crystal; system; method; QTAIM charge of the Ni atom [e]; Σq_Bader over the ligands [e]; Δz of the Ni atom (positive outward) [Å]; shortest bond length between the Ni atom and the surface [Å]; N_b(Ni–surface), remaining
NiCl2(10-14); "top Ni atom (originally bonded to 5 Cl) carrying 1 tfac (the surface has 1 Cl fewer; tfac = trifluoroacetylacetonate), 1.44 nm² cell"; r²SCAN+rVV10; 1.21; -0.65; 0.31; 2.38; 4